{"compound": "monoclinic Mg3Ir2Al7", "space_group": "C2/c, monoclinic", "method": "r2SCAN", "principal EFG component V_zz at the Ir site [×10²¹ V/m²]": -4.59, "(V_xx − V_yy)/V_zz at the Ir site": 0.74, "size of the Ir NMR quadrupolar coupling C_Q [MHz]": 90.5, "highest nuclear quadrupole resonance frequency of iridium [MHz]": 49.2}
{"compound": "tetragonal K4Ru2OBr10", "space_group": "I4/mmm, tetragonal", "method": "r²SCAN+rVV10 shifted to the HSE06 gap", "589 nm absorption coefficient due to k-conserving transitions [per μm]": 16}
{"compound": "(C4N4S4Cl2)(PF6)", "space_group": "C2/c", "method": "r²SCAN+rVV10", "d_NN(C–N) [Å]": 1.30, "NN N–N separation [Å]": 1.32, "d_NN(N–S) [Å]": 1.61, "d_NN(P–F) [Å]": 1.61, "d_NN(C–Cl) [Å]": 1.70, "d_NN(C–S) [Å]": 1.73}
{"compound": "hexagonal In3PO4", "space_group": "P63, hexagonal", "system": "magnesium atom occupying an indium lattice site", "method": "HSE06", "(0/+1) CTL above the VBM [eV]": 0.71, "(0/+1) CTL below the CBM [eV]": 0.48, "(-1/0) CTL above the VBM [eV]": 0.78, "(-1/0) CTL below the CBM [eV]": 0.40}
{"compound": "monoclinic SrSn3S4", "space_group": "Pm, monoclinic", "method": "r²SCAN+rVV10", "one-dimensional r.m.s. amplitude of vibration of strontium atoms at 298 K [Å]": 0.103, "one-dimensional r.m.s. amplitude of vibration of tin atoms at 298 K [Å]": 0.127, "one-dimensional r.m.s. amplitude of vibration of sulfur atoms at 298 K [Å]": 0.108}
{"compound": "monoclinic RbLi2Ga2(BO3)3", "space_group": "P2/c, monoclinic", "system": "T = 600 K", "method": "r2SCAN", "lattice contribution to the thermal conductivity [W/(m·K)]": 1.4, "κ_lat without phonon-isotope scattering [W/(m·K)]": 1.4, "lattice thermal conductivity at a crystallite size of 100 nm [W/(m·K)]": 1.3, "lattice contribution to the thermal diffusivity [mm²/s]": 0.46, "heat-capacity-weighted anharmonic phonon linewidth as a percentage of frequency": 4.4}
{"compound": "Ruddlesden–Popper Sr3Ti2O7", "space_group": "I4/mmm, tetragonal", "system": "aluminum atom occupying a titanium lattice site, at the defect's most favorable μ limit", "method": "r²SCAN with HSE06 band edges", "defect formation enthalpy with the Fermi energy at midgap [eV]": -0.01}
{"compound": "I-AuBr", "system": "Mössbauer signal from 197Au nuclei", "method": "r²SCAN+rVV10", "QS(Au) [mm/s]": -3.44, "principal EFG component V_zz at the Au site [×10²¹ V/m²]": -32.4, "(V_xx − V_yy)/V_zz at the Au site": 0.04}
{"compound": "monoclinic Y5Tc2O12", "space_group": "C2/m, monoclinic", "method": "r2SCAN", "Weiss temperature θ_W [K]": -139}
{"compound": "rhombohedral LaAlO3", "space_group": "R-3c", "system": "Ca on La's site next to Sr on La's site", "method": "HSE06", "binding energy of the complex for (Ca_La-Sr_La)[-2] formed from Ca_La[-1] + Sr_La[-1] (energy released on pairing) [eV]": -0.15}
{"compound": "trigonal ZnS", "space_group": "P3m1, trigonal", "system": "CB electrons", "method": "r²SCAN+SOC", "thermopower S with 1e+19 carriers/cm³ at 600 K [uV/K]": -188, "thermopower S with 1e+20 carriers/cm³ at 600 K [uV/K]": -60}
{"compound": "rhodium monotelluride (10-11) (P63/mmc)/La3TaO7(110) (Cmcm) junction", "method": "r²SCAN+rVV10", "interface dipole (ID) [eV]": 2.29}
{"compound": "BaHgMnCl4", "space_group": "P21/m", "method": "r²SCAN+U+rVV10", "principal EFG component V_zz at the Hg site [×10²¹ V/m²]": -3.01, "(V_xx − V_yy)/V_zz at the Hg site": 0.72}
{"compound": "monoclinic V2O5", "space_group": "Cc, monoclinic", "system": "carbon atom occupying an oxygen lattice site, Wyck. 4a, frac. coords. 0.39 0.24 0.61", "method": "DD-RSH-CAM", "(+3/+4) CTL above the VBM [eV]": 1.51}
{"compound": "tetragonal PtCu6Au", "space_group": "P4/mmm, tetragonal", "system": "Mössbauer signal from 197Au nuclei", "method": "r2SCAN", "QS(Au) [mm/s]": -0.08, "principal EFG component V_zz at the Au site [×10²¹ V/m²]": -0.74, "(V_xx − V_yy)/V_zz at the Au site": 0.00}
{"compound": "monoclinic As2SeS2", "space_group": "P21/c, monoclinic", "method": "r²SCAN+SOC", "remark": "The undoped crystal's own electrons and holes change the coefficient by 10 μV/K or more up to 10¹⁸ per cm³ at 900 K, and the second set's often at heavier doping and lower temperature too. Those values hang on the gap, and on giving electrons and holes the same relaxation time. r2SCAN usually makes a gap too narrow. HSE06 gives these bands a gap of 1.80 eV", "Seebeck coeff. (intrinsic, 2nd most conductive direction, 900 K) [uV/K]": -47, "thermoelectric power of the undoped crystal along its least conducting principal axis at 600 K [uV/K]": 67, "thermoelectric power of the undoped crystal along its least conducting principal axis at 900 K [uV/K]": 23}
{"compound": "monoclinic Bi2Mo3O12", "space_group": "P21/c, monoclinic", "system": "antisite molybdenum on the bismuth sublattice, on the 4e position, fractional coordinates 0.09, 0.13, 0.42", "method": "r²SCAN with HSE06 band edges", "(-3/-1) CTL above the VBM [eV]": 3.34, "(-3/-1) CTL below the CBM [eV]": 0.34}
{"compound": "tausonite (SrTiO3)", "system": "chlorine atom occupying an oxygen lattice site, at the defect's most favorable μ limit", "method": "r²SCAN with HSE06 band edges", "remark": "further charges may be stable; The perfect crystal gains by a distortion that a defect or a carrier set off in another calculation, so it is probably unstable at 0 K, and these numbers are for the undistorted form", "defect formation energy at the valence band maximum (q = +1) [eV]": -0.81}
{"compound": "monoclinic MnNbO3F", "space_group": "P21/m, monoclinic", "method": "r²SCAN+SOC", "magnetocrystalline anisotropy K [MJ/m³]": 0.014, "MAE [meV per magnetic atom]": 0.0066}
{"compound": "trigonal TlMnGaF6", "space_group": "P312, trigonal", "method": "r²SCAN+SOC", "magnetocrystalline anisotropy K [MJ/m³]": -0.0068, "MAE [meV per magnetic atom]": -0.0064}
{"compound": "rhombohedral Fe12As5", "space_group": "R32, rhombohedral", "method": "r2SCAN", "spectral extent of optical hyperbolicity [eV]": 0.00}
{"compound": "trigonal AuTeSe", "space_group": "P3m1, trigonal", "system": "Mössbauer signal from 197Au nuclei", "method": "r²SCAN+rVV10", "QS(Au) [mm/s]": 0.44, "principal EFG component V_zz at the Au site [×10²¹ V/m²]": 4.17, "(V_xx − V_yy)/V_zz at the Au site": 0.00}
{"compound": "GeO2", "space_group": "I-4m2", "system": "at 300 K", "method": "r2SCAN", "median group velocity of heat-carrying phonons along the direction of lowest thermal conductivity [km/s]": 1.8}
{"compound": "lead sulfide (110) (Fm-3m) grown on lanthanum zirconate (110) (Fd-3m)", "method": "r²SCAN+rVV10 with HSE06 band edges", "remark": "this method missed its lab check", "ΔE_c (PbS relative to La2Zr2O7) [eV]": -3.01}
{"compound": "orthorhombic Cd3Zn2TeSe4", "space_group": "Imm2, orthorhombic", "method": "HSE06+SOC", "undoped thermopower at 600 K with ∇T along a [uV/K]": -124, "b-axis Seebeck coefficient α_b (undoped, T = 600 K) [uV/K]": -1080, "S_c (undoped, 600 K) [uV/K]": -902}
{"compound": "CoPdTe6", "space_group": "P-1", "method": "r2SCAN", "formation energy per atom [eV per atom]": -0.10}
{"compound": "indium nitride (10-10) (P63mc)/disilicon dinitride oxide (100) (Cmc21) junction", "method": "r²SCAN+rVV10", "work per unit area to separate the interface into two free surfaces [J/m2]": 2.38, "interface dipole (ID) [eV]": -0.79}
{"compound": "rhombohedral Sr3InRhO6", "space_group": "R-3c, rhombohedral", "system": "iron atom occupying a rhodium lattice site", "method": "r²SCAN with HSE06 band edges", "full width at half maximum of the emission band at 300 K for hole capture at charge -1 [eV]": 0.56}
{"compound": "orthorhombic Fe14CoSi", "space_group": "Cmmm, orthorhombic", "method": "r²SCAN+SOC", "orbital moment μ_L of Si for spins parallel to the c axis [μB]": -0.002, "Si orbital moment for magnetization along the a axis [μB]": -0.002}
{"compound": "rhombohedral BaSb2B2O7", "space_group": "R32, rhombohedral", "system": "T = 300 K", "method": "r2SCAN", "frequency at 90% cumulative lattice thermal conductivity [cm^-1]": 168}
{"compound": "Ni9Al2Te", "space_group": "P4/mmm", "method": "r²SCAN+SOC", "magnetocrystalline anisotropy K [MJ/m³]": 0.058, "MAE [meV per magnetic atom]": 0.0063}
{"compound": "cubic Ca3Pb", "space_group": "Pm-3m, cubic", "method": "HSE06+SOC", "intrinsic S at 300 K [uV/K]": -19, "intrinsic S at 600 K [uV/K]": -40, "intrinsic S at 900 K [uV/K]": -58}